Simulation summary

Q: What does DFT (PBEsol) give for the band of the symmetric Ge-H stretch of GeH3 bonded to Ge (one mode per cell) at the reacting site after the step Ge2H6(g) → Ge2H5* + H* (at the two atoms of one dimer (bare Si and bare Ge)) on otherwise H-terminated Si(001)-2×1 (cell covering 2.4 square nanometres) (remark: the product may have lower forms)?
A: The mean length of the stretching bonds is 1.538 Å.